Simulation summary

Calculations on the gas-phase ion-pair formation e⁻ + HfCl2(OEt) → HfCl(OEt)⁺ + Cl⁻ + e⁻ with B2GP-PLYP-D3(BJ)//ωB97X-D3(BJ) (remark: not checked against measurements) yield a reaction threshold energy from thermochemistry at 0 K of 8.32 eV.

Calculations on molybdenum thermal ALD on the Mo(321) surface by alternating MoF6 and H2 pulses (doses: 10 Pa for 2 s then 100 Pa for 10 s, with 5 s purges) with a mean-field microkinetic model on RPBE//rev-vdW-DF2 (worse than guessing on published processes) (remark: this model missed its lab check; every site acts as a step edge in the model; no growth of Mo, with solid MoF3 favoured; that may be false, as this functional puts deposition too far uphill) yield a net Mo growth per cycle at 100 °C of 0.00 atoms/nm².

With r2SCAN meta-GGA, we obtain for S substituting for Ir at the Σ3 (112)[1-10] symmetric tilt grain boundary in CsCl-type IrAl (one solute atom per 0.88 nm²) (remark: not checked against measurements) a free-surface minus interface segregation energy per solute atom (Rice-Wang, negative = embrittling), with the most stable site on either fracture surface of -3.69 eV, a work of separation with solute minus that without, per area (solute at the most stable site of either fracture surface) of -0.67 J m-2 and a segregation energy at the free surface for the solute in its preferred site on either fracture surface, zero at a substitutional site in bulk IrAl (negative = segregates) of -5.09 eV.

Calculations on ethanethiol adsorbed on amorphous Al2O3 with 7.2 OH per 100 Å² of surface (lateral cell area: 1.11 nm²) with transition-state theory on ωB97M-V//r2SCAN+rVV10 (remark: not checked against measurements; one patch of a glass that a learned potential made; the slab has a lower form) yield a kB T² d ln k_des/dT for molecular desorption at 250 °C of 0.74 eV, a log10 of the molecular desorption rate constant in s⁻¹ at 150 °C of 8.2, a log10 of the molecular desorption rate constant in s⁻¹ at 250 °C of 9.9, a log10 of the molecular desorption rate constant in s⁻¹ at 350 °C of 11.1 and a log10 of the molecular desorption rate constant in s⁻¹ at 450 °C of 11.9.

With r2SCAN+rVV10, we obtain for Cl-adsorbed Al(100) (θ = 3.1 Cl/nm², initially adsorbate-free surface) (lateral cell area of 1.27 nm²) (remark: a rebuilt layer, which a real surface needn't reach) a r(Cl-Al), average bond length for added Cl atoms bonded to 2 Al of 2.350 Å.

With rev-vdW-DF2, we obtain for the reaction W(C2H5)F4* → WF4* + C2H5* on W(110) a tungsten-carbon distance in the activated complex (bond being broken) of 2.69 Å, a TS imaginary mode frequency with a frozen slab (absolute value) of 46 1/cm, a Bader charge on the adsorbate in the transition state (net) of -1.43 e and a ZPE correction to the forward barrier of -0.03 eV.

With ωB97M-V//r2SCAN+rVV10, we obtain for the reaction O-AlMe2* + N2H4 → O-AlMe(NHNH2)* + CH4 (co-reactant's ligand exchange; following O-H* + AlMe3 → O-AlMe2* + CH4; the grafted Al is bonded to one O and one OH of the surface) on α-cristobalite SiO2(101) with 4.9 single silanols per nm² (1.63 nm² cell) (remark: not checked against measurements) a ΔE_ads before reaction (negative if bound) of -1.08 eV, a reaction energy at the most stable site found, from separated reactants to separated products of -1.40 eV and an E_rxn with the gaseous product still adsorbed, relative to the separated reactants of -0.64 eV.

With GGA-PBEsol, we obtain for P42/nmc-phase Hf0.5Zr0.5O2 whose cation sites are 3.12% Ca and whose O sites are 1.56% vacant, the vacancies compensating the dopant (zero stress, one Zr16Hf15CaO63 special quasirandom structure (SQS)) (remark: the same calculation in r2SCAN+rVV10 missed its lab check) a relative energy (polar Pca2_1 phase = 0) of 33.5 meV per formula unit.